ε-Ti2N (space group P42/mnm), (100) surface, 4.9 Å film; DFT (PBE); near-Fermi-level density of states (DOS, window half-width ≈ 0.2 eV) 1.463 states/eV per atom
AlCN3Nb3 (space group #25); r2SCAN meta-GGA; formation energy -0.99 eV atom⁻¹
Al2GaIn3N6(010) surface (space group #8), 10.0 Å thick film; DFT (PBEsol); average distance from each atom to its closest neighbor 1.926 Å; extent of the slab's atomic coordinates along the surface normal 8.718 Å; separation of the closest pair of atoms 1.811 Å
Ge2MoSi2W (space group #65); DFT (PBE); frequency of the lowest Γ-point optical mode (negative values denote imaginary frequencies) 153.1 cm-1
IrRh5, slab model of the (100) surface, around 13 Å thick, {111} surface in the parent cubic setting, substitutional Cu on the outermost Rh sites; DFT-LDA (remark: doubtful); near-Fermi-level density of states (DOS, window half-width ≈ 0.2 eV) 1.224 states/eV per atom
Ga2InP3 (space group #8), germanium incorporated on the phosphorus sublattice (Ge_P) (next to 3 Ga and 1 In), in-plane biaxial strain of -3.6%, (11-20) orientation (pseudocubic {110}), 1-in-12 substitution; PW91; calculated widest band gap in the vicinity of the Fermi level 0.449 eV; calculated gap between the highest occupied and lowest unoccupied levels 0.000 eV
TlI (space group Fm-3m); HSE06 hybrid DFT; calculated widest band gap in the vicinity of the Fermi level 2.872 eV; calculated gap between the highest occupied and lowest unoccupied levels 2.872 eV [measured: TlI (Cmcm): band gap = 2.8 eV]
InBP2 (space group R3m), Si substituting for P (4-fold site), 1 in 14; PET-MAD-S 1.6 (machine-learned potential); ΔE_sub 1.53 eV
2H-MoTe2, 2D sheet, 2-layer; DFT-LDA; hole conductivity effective mass (directional harmonic mean) 2.869 m0
O5Ta2(010) surface (space group #65), 19.7 Å thick film; MACE-MPA-0+D3(BJ) (machine-learned potential); surface energy 0.92 J/m2
MgZnIn4S8 (space group F-43m); DFT (PBE) (remark: doubtful); hole conductivity effective mass (directional harmonic mean) 1.141 m0
Si3C2Ge (space group Imm2), (100) surface, 6.4 Å film; DFT (PBEsol); surface energy 1.61 J/m2
Al3Ga2N6Sc (space group #12); DFT-LDA; volume per atom 8.9 Å^3/atom
S6ScTa (space group #6); r2SCAN+D3(BJ); average interlayer distance d 8.909 Å
InGaAl2Se6 (space group R3); DFT (PBEsol); volume per atom 21.8 Å^3/atom
Au3Bi (space group Pmmn); PBE+D4 (remark: doubtful: it includes the strain energy of another functional's geometry); formation energy 0.02 eV atom⁻¹